Formula & Space group & System & Method & Remark & Result \\
\hline
tetragonal La$_5$Ag$_4$Sn & P4/mmm & - & PET-OMAD-S (machine-learned potential) & doubtful: it relaxed to a cell whose proportions differ from the given one's by over 8% & Voigt–Reuss–Hill shear modulus 10.38 GPa; E$_{Hill}$ 29.26 GPa; elastic stiffness constant C$_{11}$ 54.43 GPa; elastic stiffness constant C$_{12}$ 49.86 GPa; elastic stiffness constant C$_{13}$ 51.57 GPa; elastic stiffness constant C$_{33}$ 80.92 GPa \\
HfSi6C3Ge4 & Cm & - & SevenNet-0 (machine-learned potential) & - & Voigt–Reuss–Hill shear modulus 19.09 GPa; E$_{Hill}$ 54.19 GPa; polycrystalline Poisson's ratio ν (Hill average) 0.419; polycrystalline longitudinal elastic wave velocity v$_l$ 5.079 km s⁻¹; polycrystalline shear wave velocity 1.893 km s⁻¹; Debye temperature (elastic) 259.4 K \\
hexagonal BaMgSi & P6$_3$/mmc & - & MACE-MPA-0 (machine-learned potential) & - & Voigt–Reuss–Hill shear modulus 19.98 GPa; E$_{Hill}$ 50.70 GPa; elastic stiffness constant C$_{11}$ 81.32 GPa; elastic stiffness constant C$_{12}$ 36.04 GPa; elastic stiffness constant C$_{13}$ 26.20 GPa; elastic stiffness constant C$_{33}$ 32.89 GPa \\
hexagonal NiCuIn$_2$ & P$\bar{6}$m2 & - & PET-OMat-S (machine-learned potential) & - & Voigt–Reuss–Hill shear modulus 22.62 GPa; E$_{Hill}$ 61.96 GPa; elastic stiffness constant C$_{11}$ 84.83 GPa; elastic stiffness constant C$_{12}$ 67.17 GPa; elastic stiffness constant C$_{13}$ 70.33 GPa; elastic stiffness constant C$_{33}$ 158.1 GPa \\
orthorhombic NiMo$_5$ & Cmmm & - & SevenNet-l3i5 (machine-learned potential) & - & Voigt–Reuss–Hill shear modulus 40.11 GPa; E$_{Hill}$ 113.7 GPa; polycrystalline Poisson's ratio ν (Hill average) 0.417; polycrystalline longitudinal elastic wave velocity v$_l$ 5.369 km s⁻¹; polycrystalline shear wave velocity 2.023 km s⁻¹; Debye temperature (elastic) 275.9 K \\
hexagonal KLuO$_2$ & P6$_3$/mmc & at 10 GPa & PET-OMat-S (machine-learned potential) & - & Voigt–Reuss–Hill shear modulus 68.82 GPa; E$_{Hill}$ 174.8 GPa; elastic stiffness constant C$_{11}$ 257.4 GPa; elastic stiffness constant C$_{12}$ 87.86 GPa; elastic stiffness constant C$_{13}$ 67.25 GPa; elastic stiffness constant C$_{33}$ 195.7 GPa \\
tetragonal GdPt$_3$Ge & P4mm & - & PET-OMat-S (machine-learned potential) & - & Voigt–Reuss–Hill shear modulus 54.94 GPa; E$_{Hill}$ 143.9 GPa; elastic stiffness constant C$_{11}$ 184.1 GPa; elastic stiffness constant C$_{12}$ 78.49 GPa; elastic stiffness constant C$_{13}$ 97.87 GPa; elastic stiffness constant C$_{33}$ 227.8 GPa \\
rhombohedral Ge$_4$SnSe$_2$Te$_3$ & R$\bar{3}$m & - & PET-OMat-S (machine-learned potential) & - & Voigt–Reuss–Hill shear modulus 28.49 GPa; E$_{Hill}$ 70.56 GPa; elastic stiffness constant C$_{11}$ 81.94 GPa; elastic stiffness constant C$_{12}$ 21.23 GPa; elastic stiffness constant C$_{13}$ 32.96 GPa; elastic stiffness constant C$_{33}$ 66.58 GPa \\